Calculated properties

We ran r²SCAN+rVV10 on La$_{4}$PRhS$_{2}$ (P2/m, no. 10) and found that its ρλ along the worst axis is 51.6 ×10⁻¹⁶ Ω m².
When Ni$_{2}$Pt (Pnma, no. 62) is calculated with DFT-r2SCAN, the ρλ along the worst axis is 13.4 ×10⁻¹⁶ Ω m² and the spin polarisation of the current is 39 %.
We ran DFT-r2SCAN on FeSn$_{3}$Y (Amm2, no. 38) and found that its ρλ along the worst axis is 36.6 ×10⁻¹⁶ Ω m².
When Ba$_{6}$SbSi$_{2}$ (Immm, no. 71) is calculated with DFT-r2SCAN, the ρλ along the worst axis is 162 ×10⁻¹⁶ Ω m² and the spin polarisation of the current is 9 %.
When Ag$_{2}$AuCu$_{2}$Pd$_{2}$ (C2/m, no. 12) is calculated with DFT-r2SCAN, the ρλ along the worst axis is 14.4 ×10⁻¹⁶ Ω m².
We ran DFT-r2SCAN on Mn4InGaC2 (P-6m2) and found that its ρλ along the worst axis is 70.8 ×10⁻¹⁶ Ω m².
We ran DFT-r2SCAN on Cu2AuGa (I-4m2) and found that its ρλ along the worst axis is 8.32 ×10⁻¹⁶ Ω m².
We ran DFT-r2SCAN on Au$_{9}$Bi$_{2}$In (P$\bar{1}$, no. 2) and found that its ρλ along the worst axis is 20.2 ×10⁻¹⁶ Ω m².
When BaSrRh2Sn2 (P4mm) is calculated with DFT-r2SCAN, the ρλ along the worst axis is 26.9 ×10⁻¹⁶ Ω m² and the spin polarisation of the current is 12 %.
We ran DFT-r2SCAN on NP$_{3}$S$_{3}$Sc$_{8}$ (R$\bar{3}$m, no. 166) and found that its ρλ along the worst axis is 23.3 ×10⁻¹⁶ Ω m².
When Sr3Zn6Sn5 (Pmmn) is calculated with DFT-r2SCAN, the ρλ along the worst axis is 58.9 ×10⁻¹⁶ Ω m².
When B$_{3}$Co$_{2}$Ta (Pnma, no. 62) is calculated with DFT-r2SCAN, the ρλ along the worst axis is 22.6 ×10⁻¹⁶ Ω m² and the spin polarisation of the current is 35 %.
We ran DFT-r2SCAN on GaPd$_{9}$Ta$_{2}$ (P4/mmm, no. 123) and found that its ρλ along the worst axis is 41.3 ×10⁻¹⁶ Ω m².
When AlMn$_{6}$P$_{4}$ (P$\bar{6}$m2, no. 187) is calculated with DFT-r2SCAN, the ρλ along the worst axis is 39.5 ×10⁻¹⁶ Ω m².
We ran DFT-r2SCAN on HfSc (Pmmn, no. 59) and found that its ρλ along the worst axis is 16.8 ×10⁻¹⁶ Ω m².
We ran DFT-r2SCAN on Ni4Cu3Si (I4/mmm) and found that its ρλ along the worst axis is 12.1 ×10⁻¹⁶ Ω m².